DFT results

According to r2SCAN+rVV10 with HSE06 band edges, cubic ZnSe(100) with a tetragonal MnPd(001) overlayer (remark: this method failed a lab check: a barrier's change between two metals on one substrate) has an electron barrier of 1.30 eV and a hole barrier of 1.04 eV.

At the r2SCAN level, the Ga2AsP(110)–AuSn interface shows an interface energy of 0.70 J/m².

At the a dielectric-dependent hybrid + SOC level, the SrSnO3/SrZr0.5Sn0.5O3 heterojunction, pseudomorphic on SrSnO3(001) shows a hole barrier from the first layer into the second of 0.054 eV, a computed first layer's gap of 4.281 eV and a computed second layer's gap of 6.819 eV.

At the r2SCAN+rVV10 level, a cubic InP(110)/zinc-blende BeTe(110) stack shows a work of separation of 1.48 J/m², a shortest distance across of 2.13 Å and an interface dipole of -0.03 eV.

At the r2SCAN+rVV10 level, a rhombohedral LiPb(10-11)/orthorhombic GeS(001) stack shows a shortest distance across of 2.33 Å and an interface dipole of -1.49 eV.

According to r2SCAN+rVV10, a rhombohedral Sb(0001)/tetragonal GeO2(100) stack has a shortest distance across of 2.98 Å and an interface dipole of -1.53 eV.

According to r2SCAN, H as an interstitial at the interface of Si0.5Ge0.5 on Ge(001) (1.55×10¹⁴ per cm²) (remark: the alloy is an ordered stand-in) has a segregation energy (from the interior of Ge) of -0.14 eV, a segregation energy (from the interior of Si0.5Ge0.5) of 0.04 eV and a partition energy (inside Si0.5Ge0.5 less inside Ge) of -0.18 eV.

According to a dielectric-dependent hybrid + SOC, the YScO3/NaNbO3 heterojunction, pseudomorphic on NaNbO3(001) (remark: this method failed a lab check: barrier for electrons) has an electron barrier from the first layer into the second of -3.496 eV.